crystal & case & functional & remark & result \\
\hline
B$_{2}$H$_{6}$ on hydroxylated anatase TiO$_{2}$(001) with 4.7 terminal OH per nm² & coverage 0.78 per nm², intact & RPBE-D3//r2SCAN+rVV10 & not checked against measurements; the real surface's reconstruction is left out & adsorption energy (negative if bound) -0.35 eV \\
monoclinic zirconium oxide & complex of H in an interstitial position and a Nb dopant on a Zr site, charge 0, C1 symmetry, local vibrational mode: the 3rd highest of 3 & PBEsol at r2SCAN's lattice & - & harmonic wavenumber 926 cm-1 \\
bare (10$\bar{1}$0) face of hexagonal wurtzite ZnO & reaction Zn* + 2 HCl(g) + NMe3(g) → Zn vacancy holding 2 H + ZnCl2(NMe3)(g) at a top Zn atom (originally bonded to 3 O), 1.34 nm² cell & RPBE//r2SCAN+rVV10 & not checked against measurements & overall reaction energy per atom removed -2.19 eV \\
antiparallel ZrSe$_{2}$ bilayer at the midpoint of the sliding path from AbC AcB to AbC BaC & sites lettered from the bottom, anions in capitals & r2SCAN+rVV10 & not checked against measurements & energy relative to AbC AcB stacking 13.07 meV per unit cell; interlayer spacing between the facing atomic planes 3.248 Å \\